## Sc6In2GaN9 (P-31m)
DFT-PBE results
atomic volume: 11.7 Å³ per atom